{"compound": "Pd5YTe", "space_group": "P4/mmm, No. 123", "method": "LDA (VWN)", "theoretical E_gap [eV]": 0.0}